First-principles data

oxidative addition reaction RhCl3 + CH4 → RhH(CH3)Cl3 in the gas phase / PBE0-D3(BJ)//ωB97X-D3(BJ) (remark: the same calculation in ωB97M-V missed its lab check on activation energies; a ground state's spin is unsure; a lower saddle may exist) / activation enthalpy at 298 K (from separated reactants, triplet path) 87.9 kJ/mol
formation of RuH(PF3)4 and H2 from RuH2(PF3)4 and a free H atom via gas-phase abstraction / PBE0-D3(BJ)//ωB97X-D3(BJ) (remark: the same calculation in ωB97M-V missed its lab check on activation energies) / activation enthalpy at 298 K (from separated reactants, doublet path) -4.9 kJ/mol
gas-phase formation of Mo(NH2NH)I3 and HI from MoI4 and N2H4 by protonolysis / ωB97M-V//ωB97X-D3(BJ) (remark: this method missed its lab check on activation energies; the saddle lies below the separated products) / activation enthalpy at 298 K (from separated reactants, triplet path) -12.7 kJ/mol
ligand redistribution GeH4(g) + BCl3(g) → GeH3Cl(g) + BHCl2(g) / PBE0-D3(BJ)//ωB97X-D3(BJ) (remark: not checked against measurements) / activation enthalpy at 298 K (from separated reactants, singlet path) 93.5 kJ/mol
gas-phase ligand exchange WH2Cp2 + Al(C2H5)3 → WH(C2H5)Cp2 + AlH(C2H5)2 / PW6B95-D3(BJ)//ωB97X-D3(BJ) (remark: not checked against measurements) / activation enthalpy at 298 K (from separated reactants, singlet path) 127.1 kJ/mol
gas-phase protolysis Sc(MeCp)3 + N2H4 → Sc(NH2NH)(MeCp)2 + MeCpH, MeCpH: 1-methylcyclopentadiene / r2SCAN-D4//ωB97X-D3(BJ) (remark: the same calculation in ωB97M-V missed its lab check on activation energies) / activation enthalpy at 298 K (from separated reactants, singlet path) -7.4 kJ/mol
ligand redistribution GaH2(CH3)(g) + AlH3(g) → GaH3(g) + AlH2(CH3)(g) / PW6B95-D3(BJ)//ωB97X-D3(BJ) (remark: not checked against measurements; the saddle lies below the separated products) / activation enthalpy at 298 K (from separated reactants, singlet path) -48.7 kJ/mol
gas-phase protolysis NiCp2 + CH3C(O)OH → Ni(CH3C(O)O)Cp + CpH / ωB97M-V//ωB97X-D3(BJ) (remark: this method missed its lab check on activation energies) / activation enthalpy at 298 K (from separated reactants, triplet path) 70.9 kJ/mol
the gas-phase ligand exchange SiH(CH2CH3)(CH3)2 + Zn(C2H5)2 → SiH(CH2CH3)2(CH3) + Zn(C2H5)(CH3) / r2SCAN-D4//ωB97X-D3(BJ) (remark: not checked against measurements) / activation enthalpy at 298 K (from separated reactants, singlet path) 172.2 kJ/mol
gas-phase formation of Nb(CH3O)4Cl and CH3OH from Nb(CH3O)5 and HCl by protonolysis / PBE0-D3(BJ)//ωB97X-D3(BJ) (remark: the same calculation in ωB97M-V missed its lab check on activation energies) / activation enthalpy at 298 K (from separated reactants, singlet path) -33.4 kJ/mol
gas-phase formation of SiHI2OC(CH3)(O) and H2 from SiH2I2 and CH3C(O)OH by protonolysis / PW6B95-D3(BJ)//ωB97X-D3(BJ) (remark: the same calculation in ωB97M-V missed its lab check on activation energies) / activation enthalpy at 298 K (from separated reactants, singlet path) 70.5 kJ/mol
the gas-phase protolysis Mo(OH)F5 + H2O → Mo(OH)2F4 + HF / PW6B95-D3(BJ)//ωB97X-D3(BJ) (remark: the same calculation in ωB97M-V missed its lab check on activation energies) / activation enthalpy at 298 K (from separated reactants, singlet path) 48.9 kJ/mol
the gas-phase abstraction SiH3N(CH3)2 + CF3 → SiH2N(CH3)2 + CHF3 / ωB97M-V//ωB97X-D3(BJ) (remark: this method missed its lab check on activation energies) / activation enthalpy at 298 K (from separated reactants, doublet path) 10.6 kJ/mol
the gas-phase protolysis RhCp(CO)2 + HBr → RhBr(CO)2 + CpH / ωB97M-V//ωB97X-D3(BJ) (remark: this method missed its lab check on activation energies; a lower saddle may exist) / activation enthalpy at 298 K (from separated reactants, singlet path) 97.5 kJ/mol
formation of Zn(C2H4)(C2H5) and NH3 from Zn(C2H5)2 and NH2 via gas-phase abstraction / CCSD(T)//ωB97X-D3(BJ) (remark: the same calculation in ωB97M-V missed its lab check on activation energies; its basis overbinds saddles with such heavy atoms, so the barrier is probably too low) / activation enthalpy at 298 K (from separated reactants, doublet path) -20.2 kJ/mol
the gas-phase protolysis MoO(OH)2Cl2 + H2O → MoO(OH)3Cl + HCl / ωB97M-V//ωB97X-D3(BJ) (remark: this method missed its lab check on activation energies; the saddle lies below the separated products) / activation enthalpy at 298 K (from separated reactants, singlet path) 2.9 kJ/mol
the gas-phase protolysis Ni(CH2CHCH2)Cp + (CH3)3CNH2 → Ni((CH3)3CNH)Cp + CH3CHCH2 / PW6B95-D3(BJ)//ωB97X-D3(BJ) (remark: the same calculation in ωB97M-V missed its lab check on activation energies) / activation enthalpy at 298 K (from separated reactants, singlet path) 78.5 kJ/mol
gas-phase oxidative addition WCp2 + Cl2 → WCp2Cl2 / PBE0-D3(BJ)//ωB97X-D3(BJ) (remark: the same calculation in ωB97M-V missed its lab check on activation energies; spin-contaminated; strong spin-orbit coupling is left out) / activation enthalpy at 298 K (from separated reactants, singlet path) 7.7 kJ/mol
gas-phase formation of Ta(CH3)Cl2I2 and CH4 from Ta(CH3)2Cl2I and HI by protonolysis / r2SCAN-D4//ωB97X-D3(BJ) (remark: the same calculation in ωB97M-V missed its lab check on activation energies) / activation enthalpy at 298 K (from separated reactants, singlet path) 26.5 kJ/mol
gas-phase abstraction Ti(N(CH3)2)2Cl2 + H → Ti(CH3NCH2)(N(CH3)2)Cl2 + H2 / ωB97M-V//ωB97X-D3(BJ) (remark: this method missed its lab check on activation energies) / activation enthalpy at 298 K (from separated reactants, doublet path) 17.7 kJ/mol
the gas-phase protolysis Al(CH3)ClI + HI → AlClI2 + CH4 / PW6B95-D3(BJ)//ωB97X-D3(BJ) (remark: the same calculation in ωB97M-V missed its lab check on activation energies) / activation enthalpy at 298 K (from separated reactants, singlet path) 15.9 kJ/mol
gas-phase oxygen transfer Rh(C2H4)2(acac) + N2O → RhO(C2H4)2(acac) + N2, acac: acetylacetonate / PBE0-D3(BJ)//ωB97X-D3(BJ) (remark: the same calculation in ωB97M-V missed its lab check on activation energies; a far lower saddle may exist) / activation enthalpy at 298 K (from separated reactants, triplet path) 188.7 kJ/mol
formation of Si(CH3)3 and HCl from SiH(CH3)3 and a free Cl atom via gas-phase abstraction / PW6B95-D3(BJ)//ωB97X-D3(BJ) (remark: the same calculation in ωB97M-V missed its lab check on activation energies; the saddle lies below the separated products) / activation enthalpy at 298 K (from separated reactants, doublet path) -72.0 kJ/mol
oxidative addition reaction RhCl3 + H2S → RhH(SH)Cl3 in the gas phase / PW6B95-D3(BJ)//ωB97X-D3(BJ) (remark: the same calculation in ωB97M-V missed its lab check on activation energies; a ground state's spin is unsure) / activation enthalpy at 298 K (from separated reactants, singlet path) 38.0 kJ/mol